At the r²SCAN, against HSE06's band edges level, As on O's site in LiNb3O8 (P21/c) shows a defect PL peak position of 2.79 eV and a classical barrier for nonradiative carrier capture of 3.22 eV.
At the r²SCAN, against HSE06's band edges level, Sn on N's site in ScAl3N4 (Cm) shows a defect PL peak position of 2.66 eV and a classical barrier for nonradiative carrier capture of 3.39 eV.
At the r²SCAN+rVV10, against HSE06's band edges level, a silver-for-indium substitution in indium phosphide shows a defect PL peak position of 0.43 eV and a classical barrier for nonradiative carrier capture of 0.35 eV.
At the r²SCAN, against HSE06's band edges level, a phosphorus-for-oxygen substitution in Y3ScO6 (Ia-3, cubic) shows a defect PL peak position of 2.42 eV and a classical barrier for nonradiative carrier capture of 1.63 eV.
At the r²SCAN, against HSE06's band edges level, a germanium-for-oxygen substitution in CdGaON (Pca21, orthorhombic) shows a defect PL peak position of 0.21 eV and a classical barrier for nonradiative carrier capture of 0.02 eV.
At the r²SCAN, against HSE06's band edges level, N on O's site in Sr4Ti3O10 (I4/mmm) shows a defect PL peak position of 0.63 eV and a classical barrier for nonradiative carrier capture of 0.08 eV.
At the r²SCAN, against HSE06's band edges level, an oxygen-for-fluorine substitution in pyrite-type magnesium fluoride shows a defect PL peak position of 2.17 eV and a classical barrier for nonradiative carrier capture of 0.45 eV.
At the r²SCAN+rVV10, against HSE06's band edges level, a nitrogen-for-sulfur substitution in realgar (tetraarsenic tetrasulfide) shows a defect PL peak position of 1.43 eV and a classical barrier for nonradiative carrier capture of 3.52 eV.